Calculated properties

LAK ΔSCF on r2SCAN geometries run on a-In–Ga–Zn–O with cation ratio In:Ga:Zn = 2:3:1, In atom (neighbours O at 2.13, 2.14, 2.15, 2.19, 2.25 and 2.41 Å; nearest metal Ga at 3.15 Å; 2.79 Å from the defect) at interstitial H (charge +1; as a hydroxyl; nearest metals Ga at 2.5 Å, In at 2.6 Å, Zn at 2.7 Å, In at 2.8 Å and Ga at 2.8 Å) (remark: not checked against measurements; a learned potential made the glass; without the cell's charged background, about 0.2 eV higher per unit of positive charge) finished: core-level In 3d binding-energy shift (relative to its element's mean in the defect-free film) = 0.16 eV
DFT-r2SCAN run on missing O atom with N added, near the boundary of amorphous Al2O3 on amorphous InGaZn4O7, a-InGaZn4O7 side of interface 1, d = 1.0 Å (remark: one site in one model; one charge is only metastable; the glass itself may hold the carrier; includes a wider rearrangement of the stack; the same calculation in HSE06 missed its lab check) finished: transition level above valence band of amorphous InGaZn4O7 (+4/+3) = -0.46 eV
PBEsol ΔSCF on r2SCAN+rVV10 geometries run on hydroxylated monoclinic HfO2(-111), with 2.3 terminal OH, 2.3 bridging OH and 2.3 H2O per nm², C atom (bonded to H, O and 2 C) of intact adsorbed iPrOH, coverage 0.76 per nm² (remark: not checked against measurements) finished: core-level C 1s binding-energy shift (relative to C bonded to H, O and 2 C in gaseous iPrOH) = -0.46 eV
r2SCAN+rVV10 run on SiO2(0001) α-quartz surface bearing 9.7 F atoms per square nanometre, after each of 4.2 O atoms per square nanometre was swapped for 2 F atoms, in-plane supercell area: 1.44 nm2 finished: number of broken back bonds in the cell = 0